Simulation summary

Q: What does optB88-vdW give for HfTiSe4 [P2/m] (+2% biaxial strain in the (100) plane, other dimensions held)?
A: The energy relative to the unstrained cell is 7.823 meV/atom and the mean in-plane stress, positive in tension is 2.560 GPa.

Q: What does rev-vdW-DF2 give for YGaSe3 (yttrium gallium selenide) [R3m] (on the lattice of YInSe3)?
A: The mean distance to the nearest neighbour is 2.582 Å and the mean distance from the Ga site to its 4 nearest neighbours is 2.535 Å.

Q: What does r2SCAN+D3(BJ) give for titanium tetrachloride [I-42m] (remark: without LO-TO splitting)?
A: The highest zone-center phonon is 484 cm⁻¹.

Q: What does DFT-PBEsol give for GaAlB3N5 [R3m] (-0.75% biaxial strain in the (0001) plane)?
A: The static dielectric constant is 9.5.

Task: estimate the r2SCAN+rVV10 result for PdTeSe [P21/c] (-0.8% uniaxial strain along [010]).
Answer: lattice constant a 6.882 Å, lattice constant b 6.207 Å, lattice constant c 6.389 Å, density 7.621 g/cm³, mean distance to the nearest neighbour 2.542 Å and shortest distance from Se to its first shell of neighbours 2.383 Å

Task: estimate the DFT-r2SCAN result for RbScO2 (rubidium scandium oxide) [I-42d].
Answer: formation energy -2.94 eV per atom

Q: What does DFT-PBEsol give for Cs2RbK3TeS2Se3 [P1]?
A: The volume is 37.5 Å³ per atom.

Task: estimate the PET-OMat-S (machine-learned potential) result for intermetallic Mn3Ni2 [P4/mmm] (remark: doubtful: it relaxed to a cell whose proportions differ from the given one's by over 8%; without LO-TO splitting).
Answer: highest zone-center phonon 255 cm⁻¹